{"formula": "GaS", "sg": "P63/mmc", "case": "started as NiAs type", "xc": "RPA@r2SCAN", "remark": "doubtful: it includes the strain energy of another functional's geometry", "relative total energy (Pnnm phase taken as zero) [meV per atom]": 345.8}